First-principles data

r2SCAN meta-GGA predicts that cubic WNiBa2O6 (Fm-3m, #225) has a density of 7.75 g/cm³, an energy above competing phases of -30 meV/atom and a cohesive energy of 6.00 eV/atom. r2SCAN+rVV10 predicts that orthorhombic Co2NCl (Pna21, #33) has a density of 4.93 g/cm³, an energy above competing phases of 248 meV/atom and a cohesive energy of 4.19 eV/atom. r2SCAN meta-GGA gives hexagonal Bi2Ca6As (P-62m, #189) a density of 4.40 g/cm³, a cohesive energy of 3.12 eV/atom and a states at Fermi level of 0.39 per eV per atom. r2SCAN+D4 predicts that PO2Cl3 (P-1) has a density of 2.09 g/cm³ and an energy above competing phases of 186 meV/atom. r2SCAN meta-GGA predicts that trigonal AlNi2 (P-3m1, #164) has a density of 7.12 g/cm³, an energy above competing phases of 30 meV/atom, a cohesive energy of 4.78 eV/atom and a states at Fermi level of 0.50 per eV per atom. r2SCAN+U+rVV10 gives monoclinic V2CuNa2F14 (P21/c, #14) a density of 2.75 g/cm³ and an energy above competing phases of 58 meV/atom. r2SCAN+rVV10 gives tetragonal ZnPt (I4/mmm, #139) (no spin) a density of 13.24 g/cm³, a cohesive energy of 4.23 eV/atom and a states at Fermi level of 0.302 per eV per atom. r2SCAN+U gives AgNi3Cl8 (P2/m) a density of 3.58 g/cm³ and an energy above competing phases of 21 meV/atom. DFT (PBE) predicts that cubic Sc2Si (Fm-3m, #225) has a density of 2.97 g/cm³, an energy above competing phases of 172 meV/atom, a cohesive energy of 4.78 eV/atom and a states at Fermi level of 0.90 per eV per atom. r2SCAN meta-GGA gives NaScSe2 (R-3m) a density of 4.08 g/cm³, an energy above competing phases of -137 meV/atom and a cohesive energy of 4.38 eV/atom. r2SCAN+U predicts that Cr2V5O8 (C2/m) has a density of 5.19 g/cm³ and an energy above competing phases of 33 meV/atom. DFT (PBE) gives hexagonal MnMg3Y3Ge2 (P-62m, #189) a density of 4.49 g/cm³, an energy above competing phases of 32 meV/atom, a cohesive energy of 3.61 eV/atom and a states at Fermi level of 0.48 per eV per atom. r2SCAN+U predicts that orthorhombic Fe2GdLaO6 (Pmn21, #31) has a density of 7.03 g/cm³. r2SCAN meta-GGA gives half-Heusler BiAuCa a density of 8.99 g/cm³, a cohesive energy of 3.41 eV/atom and a states at Fermi level of 0.09 per eV per atom. In the lab, ReBe2 (P63/mmc) shows a density of 11.632 g/cm³ (X-ray density). DFT (PBE) gives ReBe2 (P63/mmc) a density of 11.48 g/cm³, an energy above competing phases of -241 meV/atom, a cohesive energy of 5.47 eV/atom and a states at Fermi level of 0.35 per eV per atom. r2SCAN meta-GGA gives MgTi4N2 (R3m) a density of 4.23 g/cm³, a cohesive energy of 5.47 eV/atom and a states at Fermi level of 0.75 per eV per atom. r2SCAN+U gives monoclinic RhMnO3 (C2, #5) a density of 6.52 g/cm³, an energy above competing phases of 35 meV/atom and a states at Fermi level of 0.05 per eV per atom. r2SCAN meta-GGA gives orthorhombic Bi2ZnSr2 (Pmmn, #59) a density of 6.45 g/cm³, an energy above competing phases of 8 meV/atom, a cohesive energy of 2.78 eV/atom and a states at Fermi level of 0.024 per eV per atom. r2SCAN+U predicts that monoclinic ScNiLa2O6 (P21/c, #14) has a density of 6.41 g/cm³ and an energy above competing phases of 39 meV/atom. r2SCAN+U+rVV10 predicts that KCrCl3 (Cc) has a density of 2.66 g/cm³ and an energy above competing phases of 11 meV/atom. r2SCAN+rVV10 gives K2H2S3O11 (C2) a density of 2.09 g/cm³, an energy above competing phases of 41 meV/atom and a cohesive energy of 4.19 eV/atom. r2SCAN+rVV10 predicts that rhombohedral BeCN2 (R3m, #160) has a density of 2.28 g/cm³ and a cohesive energy of 5.81 eV/atom. r2SCAN meta-GGA gives NaCrSe2 (R-3m) a density of 4.67 g/cm³, an energy above competing phases of -95 meV/atom and a cohesive energy of 3.51 eV/atom. r2SCAN meta-GGA gives monoclinic NiLi2O3 (C2/m, #12) a density of 4.24 g/cm³, an energy above competing phases of -81 meV/atom and a cohesive energy of 4.39 eV/atom. DFT (PBE) gives AgFe2VO6 (C2) a density of 3.55 g/cm³, an energy above competing phases of 11 meV/atom and a cohesive energy of 5.12 eV/atom. r2SCAN meta-GGA gives tetragonal WHf3N3 (P4/nmm, #129) a density of 14.69 g/cm³, a cohesive energy of 7.54 eV/atom and a states at Fermi level of 0.21 per eV per atom. r2SCAN+U predicts that LiFe2WO6 (Fdd2) has a density of 6.13 g/cm³. r2SCAN meta-GGA gives tetragonal FeMn2AgSe4 (I-42m, #121) a density of 5.05 g/cm³, an energy above competing phases of 10 meV/atom and a cohesive energy of 3.63 eV/atom. r2SCAN meta-GGA predicts that hexagonal NiSrP (P63/mmc, #194) (no spin) has a density of 4.95 g/cm³, a cohesive energy of 4.23 eV/atom and a states at Fermi level of 0.68 per eV per atom. DFT (PBE) predicts that monoclinic TiCrO3F (Cc, #9) has a density of 4.30 g/cm³, an energy above competing phases of 24 meV/atom and a cohesive energy of 5.97 eV/atom. Experiment gives GaN (P63mc) a density of 6.095 g/cm³ (wurtzite, 300 K) and a cohesive energy of 4.48 eV per atom (wurtzite). DFT (PBE) gives alpha-GaN a density of 5.91 g/cm³, an energy above competing phases of -443 meV/atom and a cohesive energy of 4.40 eV/atom. r2SCAN meta-GGA predicts that hexagonal Sn4Ga2Mn6Sc (P6/mmm, #191) has a density of 6.99 g/cm³, an energy above competing phases of 7 meV/atom, a cohesive energy of 3.44 eV/atom and a states at Fermi level of 0.45 per eV per atom.